Compound & System & Method & Remark & Result \\
\hline
SiGe (F-43m) with S on 6.25% of the Si sites (1.5×10²¹ cm⁻³) & ordered alloy, periodic array of neutral dopants, at the undoped r2SCAN lattice, a competing form, site symmetry 3m & DFT-r2SCAN & not checked against measurements & energy above the most stable configuration (-43m site symmetry) 0.20 eV; ⟨d$_{NN}$⟩ around S 2.579 Å; shortest distance from S to an atom in its first coordination shell 2.388 Å; longest bond distance from S to its first coordination shell 3.153 Å; displacement Δr of S relative to the host lattice site 0.96 Å \\
SiGe (F-43m) with Se on 1.56% of the Si sites (3.7×10²⁰ cm⁻³) & ordered alloy, periodic array of neutral dopants, at the undoped r2SCAN lattice, a competing form, site symmetry 3m & DFT-r2SCAN & not checked against measurements & energy above the most stable configuration (-43m site symmetry) 0.47 eV; ⟨d$_{NN}$⟩ around Se 2.655 Å; shortest distance from Se to an atom in its first coordination shell 2.479 Å; longest bond distance from Se to its first coordination shell 3.181 Å; displacement Δr of Se relative to the host lattice site 1.00 Å \\